DFT results

## SiO2 on (110) silicon, Si atom (bonded to 3 Si at 2.37 to 2.53 Å; 2.0 Å from the defect's centre; 3.0 Å into the Si from the interface) at a Si vacancy (charge 0; 4.8 Å into the Si from the interface) in a stack
HSE06 ΔSCF results
remark: atoms' shifts narrowly missed their lab check; one small model of the interface; the frozen core made Si's shifts 12% too large in test molecules
Si 2p core-level shift relative to the mean binding energy inside defect-free Si: 0.29 eV

## isolated slab with 6 metal-atom layers built from bulk ferroelectric Pca21 ZrO2 in the (001) orientation, polar axis [001], coverage of 1 H2O per 27 Å² on each face, with 1 H⁺ per 27 Å² shifted from the positive face to the negative face
PBEsol on r2SCAN+rVV10 geometries results
remark: not checked against measurements; rough, as the bare film leaves this phase
reaction energy per cell of the bare film taking up H2O (negative when exothermic): -3.101 eV

## gas-phase reaction TeH(OMe) → Te + MeOH
r2SCAN-D4//PBE0-D3(BJ) results
remark: not checked against measurements; spin-orbit coupling is treated only roughly
reaction enthalpy at 298 K: 47.3 kJ mol⁻¹

## an isolated pair of neutral Ca and Sr atoms, lowest electronic state found, classical scattering by the repulsive part of the potential, by centre-of-mass energy
scalar-relativistic Hartree-Fock results
remark: not checked against measurements
diffusion cross-section Q⁽¹⁾ at E = 100 eV: 4.66 Å²
diffusion cross-section Q⁽¹⁾ at E = 300 eV: 2.62 Å²
diffusion cross-section Q⁽¹⁾ at E = 1000 eV: 1.27 Å²
diffusion cross-section Q⁽¹⁾ at E = 3000 eV: 0.605 Å²

## clean TiN (100) facet, MoCl5 adsorbed on a full inhibitor layer of butanethiol (bound by BuSH → C4H9S* + ½ H2; 5.6 per nm²), 10 Pa gas pressure, 1.78 nm² cell
transition-state theory on optB88-vdW//r2SCAN+rVV10 results
remark: not checked against measurements; the adsorbed precursor is ionized, so this holds only at about one per cell; the reference layer relaxed to a lower form; with estimated vibrations
log10(equilibrium coverage) of the molecularly adsorbed species at 400 °C, as a fraction of sites and with reactions neglected: -6.3

## gaseous MoOF3, name: trifluorooxomolybdenum
binary-encounter-Bethe (BEB) theory on Hartree-Fock orbitals with an ωB97M-V threshold results
remark: not checked against measurements; Hartree-Fock's electronic state may differ from DFT's
ionization rate constant Kiz for Maxwellian electrons at Te = 2 eV: 4e-17 m³/s
ionization rate constant Kiz for Maxwellian electrons at Te = 3 eV: 4.1e-16 m³/s
ionization rate constant Kiz for Maxwellian electrons at Te = 5 eV: 3.8e-15 m³/s
ionization rate constant Kiz for Maxwellian electrons at Te = 10 eV: 2.9e-14 m³/s

## ZnInGaO4 in R3m, platinum substitutional on zinc (PtZn)
HSE06 hybrid DFT results
remark: a further charge may be stable; a charge may not be stable
highest stable charge state: 3 e

## SnCl4 adsorption complex on clean Mo(110), coverage 0.89 per nm², reacted: split into Sn (on Mo) and 4 × Cl (on Mo), 4 Sn-Cl bonds opened
vdW-DF2 results
remark: the same calculation in r2SCAN+rVV10 missed its lab check
reactive adsorption energy relative to the gas-phase molecule (negative = exothermic): -6.94 eV

## non-crystalline Al2O3 with 7.2 surface OH groups per square nanometer, dicarbonyl(methylcyclopentadienyl)(nitrosyl)molybdenum adsorbed on a full inhibitor layer of (dimethylamino)trimethylsilane (bound by SiMe3(NMe2) + H* → SiC3H9* + C2H7N; 2.7 per nm²), 1.11 nm² surface unit cell
transition-state theory on rev-vdW-DF2//r2SCAN+rVV10 results
remark: not checked against measurements; one patch of a glass that a learned potential made; the slab has a lower form; with estimated vibrations
activation energy of non-dissociative desorption at 250 °C (Arrhenius): 0.54 eV
log10 of the rate constant for non-dissociative desorption in s⁻¹ at 150 °C: 11.5
log10 of the rate constant for non-dissociative desorption in s⁻¹ at 250 °C: 12.7

## polar Pca2₁ phase of HfO2 with 3.12 cat.% Ba and compensating vacancies on 1.56% of O sites, Hf31BaO63 SQS (one configuration), (001) film strained biaxially by 0%, collective polarization reversal, o-t-o path
GGA-PBEsol results
remark: not checked against measurements; the tetragonal structure is distorted
ferroelectric switching energy barrier: 69.9 meV per formula unit
end-point energy difference of the switching path (final minus initial) at fixed dopant arrangement: 46.5 meV per formula unit
c-axis spontaneous polarization, half the polarization change on switching: 48.9 μC/cm²

## free-standing monolayer WSSe (Janus 2H)
r2SCAN+rVV10+SOC results
theoretical VBM–CBM gap: 1.58 eV

## clean NiSi(010) (Pnma setting, b the shortest axis), surface Si atom (bonded to 4 Ni and Si, and to Cl of the adsorbate; 0.1 Å above the adsorbate-free surface's top heavy atom; one of 3 alike) beside reacted MoCl5 (split into Cl4Mo (on Ni and Si) and Cl (on Si)), θ = 0.89 nm⁻²
RPBE ΔSCF on r2SCAN+rVV10 geometries results
remark: its lab check passed, but had no case like this; the thin slab distorts; the surface is metastable, as it has a lower form; other products may be lower
Si 2p3/2 XPS peak position on a Fermi-referenced binding-energy scale calibrated with one measured line: 99.86 eV
Si 2p3/2 chemical shift referenced to the substrate's own Si 2p3/2 line: 0.18 eV

## Ca/Si co-substituted wurtzite AlN with cation-site fractions of 8.33% Ca and 8.33% Si, (0001) film, -2% biaxial strain, one Al40Ca4Si4N48 SQS, single-domain
GGA-PBEsol results
remark: not checked against measurements
stiffness coefficient C11: 360 GPa
stiffness coefficient C12: 151 GPa
stiffness coefficient C13: 113 GPa
stiffness coefficient C33: 356 GPa
stiffness coefficient C44: 86 GPa

## dimerized Si(100)-(2×1) surface saturated with one H atom per dimer atom, tricarbonyl(1,3-cyclohexadiene)ruthenium adsorbed, 10 Pa gas pressure, 1.18 nm² cell
transition-state theory on r2SCAN+rVV10 results
remark: not checked against measurements
log10(equilibrium coverage) of the molecularly adsorbed species at 250 °C, as a fraction of sites and with reactions neglected: -10.0

## the gas-phase ion-pair formation e⁻ + InMe(NiPr2) → In(NiPr2)⁺ + CH3⁻ + e⁻
r2SCAN-D4//ωB97X-D3(BJ) results
remark: not checked against measurements
thermodynamic threshold (T = 0 K): 7.34 eV

## 4H-SiC, phosphorus substitutional on silicon neighboring a nitrogen interstitial (P_Si–N_i), 4H polytype, charge +1, spin 1/2, on the quasi-cubic site of Si, about C1 symmetry, nucleus: C with 1 P at 1.80 Å and 3 Si at 1.88 to 1.93 Å, 2.72 Å from the atom with the most spin
PBEsol on HSE06 geometries results
isotropic HFCC for ¹³C: 16.7 MHz
anisotropic ¹³C HFC A_aniso (A∥ = A_iso + 2A_aniso): 3.30 MHz
spin density integrated over the atom's Voronoi cell: 0.030 electrons

## gaseous Ta(iPr)Cl4, name: tetrachloro(isopropyl)tantalum
ωB97M-V//ωB97X-D3(BJ) results
E(cation//cation) − E(cation//neutral): -1.53 eV
E(anion, optimized) − E(anion, neutral geometry): -0.28 eV

## polar Pca2₁ phase of Hf0.5Zr0.5O2 with 12.5 cat.% V and N on 6.25% of anion sites, stress-free, single Hf14Zr14V4O60N4 special quasirandom structure, collective polarization reversal through the nonpolar tetragonal intermediate
r2SCAN meta-GGA results
remark: not checked against measurements; the tetragonal structure is distorted
ferroelectric switching energy barrier: 67.8 meV per formula unit
end-point energy difference of the switching path (final minus initial) at fixed dopant arrangement: 34.5 meV per formula unit
c-axis spontaneous polarization, half the polarization change on switching: 34.3 μC/cm²

## an isolated pair of neutral As and Ru atoms, lowest electronic state found, spin-unrestricted
scalar-relativistic r2SCAN results
expectation value of the S² operator with the atoms 0.7 Å apart: 0.76
expectation value of the S² operator with the atoms 0.8 Å apart: 3.76
expectation value of the S² operator with the atoms 0.9 Å apart: 3.76
expectation value of the S² operator with the atoms 1 Å apart: 3.76
expectation value of the S² operator with the atoms 1.1 Å apart: 0.75
expectation value of the S² operator with the atoms 1.2 Å apart: 0.75

## adsorbate-free Al (111) facet, O atom (in CO; bonded to C) of the adsorbed product of the step Ru(dmbd)(CO)3 → Ru(dmbd)(CO)2* + CO* (dmbd = 2,3-dimethylbutadiene), θ = 0.91 nm⁻²
r2SCAN ΔSCF on r2SCAN+rVV10 geometries results
remark: not checked against measurements; the product may have lower forms
O 1s core-level shift relative to O bonded to C in gas-phase Ru(dmbd)(CO)3, with the work function of the adsorbate-free surface added: -2.50 eV
initial-state part of the O 1s shift (relative to O bonded to C in gaseous Ru(dmbd)(CO)3, after adding the adsorbate-free surface's work function): 0.66 eV
final-state (screening) part of the O 1s shift (relative to O bonded to C in gaseous Ru(dmbd)(CO)3, after adding the adsorbate-free surface's work function): -3.16 eV

## bare (110) face of tungsten, bis(tert-butylimido)bis(dimethylamido)molybdenum adsorbed on a full inhibitor layer of ethanol (bound by EtOH → C2H5O* + ½ H2; 6.7 per nm²), less one molecule per cell,, 1.48 nm² surface unit cell
rev-vdW-DF2//r2SCAN+rVV10 results
remark: not checked against measurements; the reference layer relaxed to a lower form
energy change on adsorption of the intact molecule (negative if bound): -0.70 eV

## Ni5Al3 in Cmmm, 0.2 at.% Al excess, a < b
r2SCAN + dilute-defect thermodynamics results
remark: this method missed its lab check on diffusion in compounds; a lower path may exist; a lower form of the defect may exist
apparent a-axis diffusion activation energy at 300 °C, Ni antisite–vacancy complex mechanism, formation plus migration: 4.80 eV

## amorphous Al2O3 sandwiched between Mo(110) electrodes with 6.2 additional O atoms/nm², Al atom (bonded to 6 O at 1.88 to 2.02 Å; 3.0 Å into the amorphous Al2O3 from the electrode's outer plane) in a stack
LAK ΔSCF on r2SCAN geometries results
remark: atoms' shifts narrowly missed their lab check; one small model of the interface; the stack has a lower, rebuilt form; the oxide's binding energies are probably too high
Fermi-level-referenced Al 2p binding energy (calibrated with one measured line): 75.35 eV

## H–Hg pair (neutral atoms, isolated), energies in the center-of-mass system, collision at zero impact parameter, lowest state found
scalar-relativistic r2SCAN results
remark: not checked against measurements
r_min at 1000 eV: 0.2278 Å
r_min at 3000 eV: 0.1328 Å